perovskite SrTiO3 with 1 Ti replaced by Zr in a supercell of 4 formula units, P1 film in (001) orientation, strained 0% along both in-plane directions by GGA-PBEsol (remark: not checked against measurements; for one orientation of the dopants) => energy cost of straining the stress-free cell 1.8 meV per formula unit, mean in-plane stress σ_∥ (tension positive) 0.9 GPa
otherwise H-covered Si(001)-2×1, reaction SnH4(g) → SnH3* + H* (dissociative adsorption) at the two atoms of one dimer (bare Si and bare Si), 2.36 nm² cell by r2SCAN+rVV10 (remark: not checked against measurements) => pre-reaction adsorption energy, negative when bound -0.55 eV, energy of the product relative to the separated reactants -2.71 eV
amorphous phase of In-Ga-Zn-O with 2:1:1 cation stoichiometry, O atom (neighbours Ga at 1.89 Å (which has 4 O), Ga at 1.91 Å (4 O), In at 2.17 Å (5 O); 3.03 Å from the defect) at an O vacancy (charge +1; the missing O was bonded to 3 In; nearest metals In at 1.8 Å, In at 2.1 Å, In at 2.3 Å, In at 3.1 Å and Ga at 3.3 Å) by HSE06 on r2SCAN geometries (remark: not checked against measurements; a learned potential made the glass; it may ionize in a larger cell; this form is never the stable one in HSE06) => A_iso(¹⁷O) -102 MHz, ¹⁷O HFC tensor principal value of least magnitude -92.0 MHz, principal value of A(¹⁷O) with the second-largest magnitude -93.0 MHz, ¹⁷O HFC tensor principal value of greatest magnitude -122 MHz
the gas-phase reaction SiMe3(NC4H8) + NH3 → SiMe3(NH2) + pyrrolidine, NC4H8: pyrrolidino by transition-state theory on ωB97M(2)//PBE0-D3(BJ) (remark: not checked against measurements; the barrier from the reactants' complex may be much higher) => lg(k′/s⁻¹) at 200 °C and 100 Pa coreactant partial pressure, pseudo-first-order -13.4, lg(k′/s⁻¹) at 300 °C and 100 Pa coreactant partial pressure, pseudo-first-order -10.7, lg(k′/s⁻¹) at 400 °C and 100 Pa coreactant partial pressure, pseudo-first-order -8.8
one Rh atom on free-standing nanoporous graphene with a H-terminated one-ring pore (6 C atoms removed, 6 rim atoms each bonded to one H) by HSE06+rVV10 on r2SCAN+rVV10 geometries (remark: the same calculation in r2SCAN+rVV10 missed its lab check) => binding energy at the most stable site, relative to the free atom (positive = bound) 1.85 eV, E_TS − E_free atom for penetration through the sheet -0.77 eV, most favorable site energy, adatom on the perfect sheet as reference -0.58 eV, ΔE_TS for passing through the sheet (ref. adatom on pristine sheet) 0.51 eV
bare W(100), one impact of a neutral 15 eV He atom, incident along the normal, on a line that passes 1.18 Å from W at the top and 1.79 Å from W at the top, slab at 0 K, depths below the host's highest atom, negative above it by r2SCAN molecular dynamics (remark: one trajectory, not a mean) => kinetic energy of the substrate at t = 0.5 fs 0.00 eV, kinetic energy of the substrate at t = 2.9 fs 0.00 eV, kinetic energy of the substrate at t = 5.3 fs 0.00 eV, kinetic energy of the substrate at t = 7.8 fs 0.00 eV, kinetic energy of the substrate at t = 10.5 fs 0.02 eV, kinetic energy of the substrate at t = 11.1 fs 0.04 eV
gas-phase reaction [CH3][N]1[SiH]2[N]([CH3])[C]12[CH3] → [CH3][N]1[SiH]2[N][C]12[CH3] + CH3 by ωB97M-V//PBE0-D3(BJ) => enthalpy of reaction at 298 K 285.1 kJ mol⁻¹
6-cation-layer unsupported (112) slab of anatase TiO2 (space group I41/amd), both in-plane lattice parameters strained by -2%, bare faces by r2SCAN+rVV10 (remark: not checked against measurements) => mean Bader charge of the cations in cation layer 1, counted inward from the surface and averaged over the two faces 2.24 e, mean Bader charge of the cations in cation layer 2, counted inward from the surface and averaged over the two faces 2.35 e, mean Bader charge of the cations in cation layer 3, counted inward from the surface and averaged over the two faces 2.35 e
reduced-density amorphous InGaZnO4 (ρ = 5.24 g cm⁻³), H atom (of a hydroxyl; nearest O at 0.984 and 1.83 Å; its O has In at 2.14 Å (which has 5 O), In at 2.16 Å (5 O), Zn at 2.26 Å (5 O)) at interstitial H (charge +1; as a hydroxyl; nearest metals In at 2.6 Å, Zn at 2.6 Å, Ga at 2.7 Å, In at 2.8 Å and Zn at 2.8 Å) by r²SCAN (remark: such values missed their lab check, which had only other elements; a learned potential made the glass) => ²H NMR quadrupolar coupling parameter C_Q 0.239 MHz, electric field gradient asymmetry parameter 0.03
amorphous indium-zinc oxide (1:3 In:Zn), hydroxyl's H at interstitial H (charge +1) by LAK on r2SCAN geometries (remark: such values missed their lab check, which had only other elements; a learned potential made the glass; some sites include a lasting rearrangement of the glass) => mean magnitude of the ²H quadrupolar coupling constant C_Q over 15 sites 0.217 MHz, magnitude of the ²H NQCC C_Q, lowest of 15 sites 0.130 MHz, maximum magnitude of the ²H quadrupolar coupling constant C_Q over 15 sites 0.296 MHz, 1σ width of the distribution of ²H quadrupolar coupling (C_Q) magnitudes over 15 sites 0.052 MHz, site-averaged ²H NMR quadrupolar coupling magnitude C_Q (3 sites whose oxygen is bonded to 1 indium and 2 zinc neighbours) 0.252 MHz, size of the quadrupole coupling C_Q of ²H (mean over the 9 sites where its O is bonded to 3 Zn) 0.212 MHz
gaseous TaHF, name: fluorohydridotantalum by B2GP-PLYP-D3(BJ)//ωB97X-D3(BJ) (remark: not checked against measurements; a ground state's spin is unsure; spin-contaminated) => vertical first electron affinity 0.98 eV, adiabatic electron affinity E_ea 1.07 eV
ML GeS (structure type: SnS), under -1% biaxial strain, relaxed from a polar initial structure by LDA (remark: not checked against measurements) => E_VBM − E_vac (top side) -4.506 eV, conduction band edge with respect to the vacuum level above the slab -3.509 eV
O-deficient, Lu-doped monoclinic HfO2 (P21/c), 18.8% of cation sites holding Lu and 4.69% of O sites empty for charge neutrality, cell and ions relaxed to zero stress, single Hf26Lu6O61 SQS cell by r2SCAN+rVV10 => density 9.892 g cm⁻³, effective polar-mode frequency 338 cm-1
tetragonal MgIn (P4/mmm, #123) by r2SCAN + spin-orbit coupling + Boltzmann transport (remark: the same calculation in r2SCAN missed its lab check) => ρ_a(373 K), phonon-limited 6.74 μΩ cm, phonon-limited electrical resistivity along c at 373 K 8.10 μΩ cm, average electrical resistivity over crystal directions at 373 K, phonon scattering only 7.14 μΩ cm
amorphous In-Ga-Zn oxide (In:Ga:Zn = 1:3:6), Zn atom (bonded to 4 O; 3.97 Å from the defect) at an O vacancy holding one H (charge +1; as H on metal; the missing O was bonded to 1 Ga and 3 Zn; nearest metals Ga at 1.7 Å, Zn at 2.1 Å, Zn at 2.4 Å, Zn at 2.8 Å and Zn at 3.3 Å) by LAK on r2SCAN geometries (remark: such values missed their lab check; a learned potential made the glass; the sign means little, as η is near 1) => nuclear quadrupole coupling constant C_Q of ⁶⁷Zn 31.8 MHz
cubic SrTiO3, substitutional nickel on the strontium site (Ni(Sr)), Δμ_i = 0 for all elements, relative to the elemental phases by rev-vdW-DF2 with HSE06 band edges (remark: not checked against measurements) => defect formation energy with E_F halfway between the VBM and CBM 6.50 eV, equilibrium charge state for a mid-gap Fermi level 0.00 e
SiH2Cl2 adsorbed on bare wurtzite ZnO(10-10), coverage 0.75 per nm², intact by RPBE-D3//r2SCAN+rVV10 (remark: not checked against measurements; partly dissociated, with a bond stretched by over 18%; a bond of the surface opens) => ΔE_ads (negative means binding) -2.41 eV
SiH3(NMe2) adsorbed on bare β-Mo2N(001), coverage 0.69 per nm², reacted: split into SiC2H7N (on Mo) and 2 × H (on Mo), 2 Si-H bonds opened by r2SCAN+rVV10 (remark: this method missed its lab check; the surface is metastable, as it has a lower form; other products may be lower) => energy of reactive adsorption from the gas phase, negative for exothermic adsorption -3.63 eV
NH* + O* → OH* + N* on the aluminum-terminated (110) surface of Al3Ti by optB88-vdW//rev-vdW-DF2 (remark: the same calculation in rev-vdW-DF2 missed its lab check; the top lies below the separated reactants or products) => E_TS − E_IS, with the reactants adsorbed separately as the initial state 1.14 eV
Y-doped rocksalt Zn0.67Mg0.33O with Y on 8.33% of cation sites and charge-compensating cation vacancies on 4.17%, cell and ions relaxed to zero stress, single Zn26Mg16Y4O48 SQS cell by r2SCAN+rVV10 => average Bader charge of Zn 1.31 e, average Bader charge of Mg 1.75 e, average Bader charge of Y 2.16 e, average Bader charge of O -1.47 e
N at the coincidence interface of Mo(110) with N-terminated TiN(111), one solute atom per 0.98 nm², matched at 14:13 surface cells, rotated by 0.8°, TiN strained by 0.2% and -2.7% by r²SCAN (remark: not checked against measurements; an idealized interface, with no sites tried inside the TiN) => impurity segregation energy at the preferred site with respect to an interstitial position in bulk Mo (negative = exothermic) -1.87 eV
amorphous SiO2 with 4.1 OH per nm², C atom (in a molecule with no bond to the surface; bonded to 3 H and C; one of 2 alike) of intact adsorbed Hf(MeCp)2Me(OMe), coverage 0.69 per nm² by HSE06 ΔSCF on r2SCAN+rVV10 geometries (remark: not checked against measurements; one small patch, and a learned potential made the glass; the surface is metastable, as it has a lower form) => core-level C 1s binding-energy shift (relative to C bonded to 3 H and C in gaseous Hf(MeCp)2Me(OMe)) -0.12 eV
the reaction CHCHC* → CCHC* + H* on Rh(211) by RPBE//rev-vdW-DF2 (remark: not checked against measurements) => ΔE_rxn (species adsorbed separately) 0.50 eV
gas-phase electron-impact dissociative ionization CHClBrI + e⁻ → I⁺ + CHClBr + 2e⁻ by PBE0-D3(BJ)//ωB97X-D3(BJ) => thermochemical onset at 0 K 12.19 eV
gaseous ReCp(CO)2(SMe2) by ωB97M-V//PBE0-D3(BJ) => spin multiplicity of the ground state 1
β-SiC, copper interstitial (Cu(i)), in the lowest-energy configuration along its migration path by HSE (remark: not checked against measurements) => isotropic elastic dipole in charge state +1 with the Fermi level at the VBM (positive for lattice expansion) 14.6 eV
isolated neutral V–Cs atom pair, different orbitals for different spins, lowest state found by scalar-relativistic PBE0 (remark: unlike r2SCAN's) => twice the total spin projection (2S_z) at 2 Å 4, twice the total spin projection (2S_z) at 2.6 Å 4, twice the total spin projection (2S_z) at 2.8 Å 4
dissociation step *CH3C(C)CHC(C)CH3 → *CH3C(C)CH + *CH3CC on the (0001) facet of Ru by rev-vdW-DF2 (remark: this method missed its lab check) => activation energy from the adsorbed reactant 1.47 eV
ZrO2 with the monoclinic P21/c structure and 6.25% cationic substitution by Ce, ε_xx = ε_yy = -2% referred to the polar phase's (001) plane, this phase's own lowest-energy orientation, one SQS realization, Zr30Ce2O64 by r²SCAN (remark: not checked against measurements) => mean static dielectric constant at fixed strain 20.0, clamped static out-of-plane κ for the long axis along the film normal and the 2-fold axis in the film plane 17.1, ε_∞ (mean) 4.99, smallest principal component of the clamped static dielectric tensor 16.8, middle eigenvalue of the static dielectric tensor at fixed strain 21.1, maximum principal static dielectric constant, strain-clamped 22.1
dissociation of adsorbed SiF4 into adsorbed SiF3 and F on Mo/Si-terminated tetragonal MoSi2(110) by harmonic transition-state theory on RPBE//rev-vdW-DF2 (remark: DFT didn't follow the whole path) => log10 of the reverse reaction rate per site in s⁻¹ at unit coverages and 300 °C 2.0, log10 γ at 300 °C, γ = reaction probability per gas-surface collision -11.3
amorphous phase of In-Ga-Zn-O with 2:2:1 cation stoichiometry, O atom (bonded to 2 In and 1 Ga; to 3 In and 1 Ga without the defect; 3.72 Å from the defect) at interstitial H (charge +1; as a hydroxyl; nearest metals In at 2.3 Å, Ga at 2.6 Å, In at 2.6 Å, In at 2.7 Å and Ga at 2.9 Å) by LAK on r2SCAN geometries (remark: such values missed their lab check; a learned potential made the glass) => ¹⁷O QCC (C_Q) 4.73 MHz
8-formula-unit CaTiO3 perovskite supercell with 2 Y substituted for Ca and 2 Al for Ti, single SQS, zero stress, space group P1, pseudocubic axes with a ≤ b ≤ c by LDA (remark: the same calculation in PBEsol on the r2SCAN+rVV10 structure missed its lab check) => ε_∞ along a 5.57, high-frequency dielectric constant along b 5.65, optical permittivity ε_∞ along c 5.56